{"compound": "AcLaTl₂Te₃Se", "space_group": "P1", "method": "B3LYP", "remark": "doubtful: it includes the strain energy of another functional's geometry", "energy relative to the Pm ordering [meV/atom]": -2.408}